Computed values

rVV10 run on Ga2As2Se3Te3 [No. 10] finished: Debye temperature from elastic constants = 189.7 K
PBEsol run on MgZn3Te4 [P-4m2] finished: Debye temperature from elastic constants = 209.3 K